Compound	Symmetry	System	Functional	Remark	Average electron effective mass [m0]
TaLi7S6	R3, No. 146	-	LAK	doubtful	1.13
HfPbBa2O6	P4/mmm, No. 123	-	DFT (PBEsol)	-	0.20
SnCs2Br6	Fm-3m, No. 225	-	DFT (PBE)	-	0.46
Sn4S5Se3	P3m1, No. 156	+1.6% (0001) biaxial strain	PBE+D3(BJ)	-	0.33
perovskite TaSrNO2	-	-1.2% (001) biaxial strain	DFT (PBEsol)	doubtful	0.45
ZnCaO2	I41/amd, No. 141	-	DFT (PBEsol)	-	0.34
Na2Si2Se5	Cmcm, No. 63	-1.5% (100) biaxial strain	DFT (PBEsol)	doubtful	0.70
NbTaK2O6	Pmm2, No. 25	-	DFT (PBE)	doubtful: the cell's symmetry or starting geometry may have kept it from a lower structure	0.42
AlLiF4	Cmmm, No. 65	-	MS2	-	0.60
AlB3N4	Imm2, No. 44	4 GPa	r²SCAN+D3(BJ)-ATM	-	0.55
TiF2Br2	Cmmm, No. 65	-	GLLB-SC	doubtful	1.94
NbTaO5	Pm, No. 6	[001] axis strained uniaxially by +1%	DFT (PBEsol)	-	0.65
GeBr4	P-43m, No. 215	+3% (001) biaxial strain	LAK	doubtful	0.56
ZnCdSe2	P63mc, No. 186	+3% (0001) biaxial strain	LDA+U	-	0.06
ZnMgSiO4	Imma, No. 74	-	DFT (r2SCAN)	-	0.36
B3PAsSb	Cm, No. 8	-	PBE+D3(BJ)	-	0.29